Computed values

Calculations on a Ga atom (neighbours O at 1.81, 1.81, 1.85 and 1.94 Å; nearest metal Zn at 3.02 Å; 2.34 Å from the defect) at interstitial H (charge +1; as a hydroxyl; nearest metals Ga at 2.3 Å, Zn at 2.6 Å, In at 2.6 Å, Zn at 3.1 Å and Zn at 3.4 Å) in low-density amorphous structure of InGaZnO4 at 5.24 grams per cubic centimetre with r2SCAN meta-GGA (remark: not checked against measurements; a learned potential made the glass; without the cell's charged background, about 0.2 eV higher per unit of positive charge; with the core hole its sign may differ) yield a Ga 1s BE shift (initial state only) vs. mean Ga BE of the defect-free film of -0.05 eV and a Ga 1s binding energy shift without final-state effects, relative to the same atom in the absence of the defect of 0.75 eV.